DFT results

Q: What does harmonic transition-state theory on optB88-vdW//rev-vdW-DF2 give for the surface reaction SiH(CH3)3_ads → Si(CH3)3_ads + H_ads on Mo(110) with 5.3 × 10¹⁴ cm⁻² of preadsorbed I (slab area 1.12 × 10⁻¹⁴ cm² per cell) (remark: the same calculation in rev-vdW-DF2 missed its lab check on clean surfaces' barriers; may be too fast, as any rise to the separated fragments isn't counted)?
A: The log10 of the forward rate constant in s⁻¹ at 200 °C is 3.0, the log10 of the forward rate constant in s⁻¹ at 300 °C is 4.3 and the log10 of the forward rate constant in s⁻¹ at 400 °C is 5.2.

Task: estimate the harmonic transition-state theory on optB88-vdW//rev-vdW-DF2 result for the reaction Ir(C2H4)2(acac)* + O* → Ir(CH3C(O)CC(CH3)O)(C2H4)2* + OH* on Ir(111) precovered with 7.4 O per nm² (1.61 nm² cell, acac: acetylacetonate) (remark: the same calculation in rev-vdW-DF2 missed its lab check on clean surfaces' barriers; may be too fast, as any rise to the separated fragments isn't counted).
Answer: common logarithm of the rate constant of the forward reaction in s⁻¹ per site, at 200 °C and unit coverages -0.1, common logarithm of the rate constant of the forward reaction in s⁻¹ per site, at 300 °C and unit coverages 2.2 and common logarithm of the rate constant of the forward reaction in s⁻¹ per site, at 400 °C and unit coverages 3.9

Q: What does harmonic transition-state theory on optB88-vdW//rev-vdW-DF2 give for the dissociation of adsorbed HCO into adsorbed CO and H on Rh(100) (remark: the same calculation in rev-vdW-DF2 missed its lab check on barriers)?
A: The log10 of the forward rate constant in s⁻¹ at 200 °C is 8.7, the log10 of the forward rate constant in s⁻¹ at 300 °C is 9.6, the log10 of the forward rate constant in s⁻¹ at 400 °C is 10.2 and the log10 of the reverse rate coefficient in s⁻¹ per surface site at 300 °C, for unit coverages of the reacting species is 1.6.

Task: estimate the harmonic transition-state theory on r2SCAN+rVV10//rev-vdW-DF2 result for the reaction HCOOH* → CHOH* + O* on Ru(0001) precovered with 1.9 (Cp) per nm² (1.59 nm² cell) (remark: the same calculation in rev-vdW-DF2 missed its lab check on clean surfaces' barriers).
Answer: log10 of the forward rate constant in s⁻¹ at 200 °C 4.9, log10 of the forward rate constant in s⁻¹ at 300 °C 6.2 and log10 of the forward rate constant in s⁻¹ at 400 °C 7.1